First-principles data

Crystal & Symmetry & Theory & Result \\
\hline
LaTeF & P-6m2 & r2SCAN & refractive indices for light polarised (across c) 2.611; refractive indices for light polarised (along c) 2.746 \\
BiTiSbO$_{6}$ & P312, #149 & r2SCAN & refractive indices for light polarised (across c) 2.347; refractive indices for light polarised (along c) 2.280 \\
Ag$_{3}$TaTe$_{2}$Se$_{2}$ & Cmm2, #35 & r²SCAN and r²SCAN+rVV10 & refractive indices for light polarised (along a) 2.473; refractive indices for light polarised (along b) 2.454; refractive indices for light polarised (along c) 2.410 \\
YKGeS₄ & P2₁, monoclinic & r²SCAN and r²SCAN+rVV10 & refractive indices for light polarised (at θ = 3° from z and φ = 0° from x) 1.950; refractive indices for light polarised (along b) 2.190; refractive indices for light polarised (at θ = 87° from z and φ = 180° from x) 2.240 \\
SrCa$_{2}$(TeO$_{3}$)$_{3}$ & P2$_{1}$, #4 & r2SCAN & refractive indices for light polarised (at θ = 65° from z and φ = 0° from x) 1.756; refractive indices for light polarised (at θ = 25° from z and φ = 180° from x) 1.806; refractive indices for light polarised (along b) 1.822 \\
Se$_{2}$O$_{2}$F$_{2}$ & C2, #5 & r2SCAN & refractive indices for light polarised (at θ = 8° from z and φ = 180° from x) 1.838; refractive indices for light polarised (along b) 1.893; refractive indices for light polarised (at θ = 82° from z and φ = 0° from x) 2.280 \\
AlVO4 & I-4 & r2SCAN & refractive indices for light polarised (across c) 1.572; refractive indices for light polarised (along c) 1.574 \\
BaLaGaO$_{4}$ & P2$_{1}$2$_{1}$2$_{1}$, #19 & r2SCAN & refractive indices for light polarised (along a) 1.994; refractive indices for light polarised (along b) 2.022; refractive indices for light polarised (along c) 2.014 \\